Simulation summary

Compound & Symmetry & Method & Shear modulus G [GPa] & Modulus of elasticity in tension [GPa] \\
\hline
HgZn$_2$O$_3$ & No. 43 & r2SCAN meta-GGA & 24 & 69 \\